Computed values

At the PET-OMat-S (machine-learned potential) level, cubic ScPtCuTl (F-43m) shows a mean atomic volume of 17.9 A^3/atom.
At the HSE06 level, triclinic K<sub>2</sub>Sb<sub>2</sub>SSe<sub>3</sub> (P1) (under 6 GPa) shows a mean atomic volume of 25.1 A^3/atom.